[r²SCAN+rVV10] GaS3Y4 (I4/mmm, no. 139): rigidity modulus = 57 GPa, E-modulus = 140 GPa
[r²SCAN+rVV10] CuKSe (Pnma, no. 62): rigidity modulus = 7 GPa, E-modulus = 18 GPa
[r2SCAN] CaHfN3Sc (P3112, no. 151): rigidity modulus = 143 GPa, E-modulus = 341 GPa
[r2SCAN] MgZnHf2N4 (R3m): rigidity modulus = 100 GPa, E-modulus = 256 GPa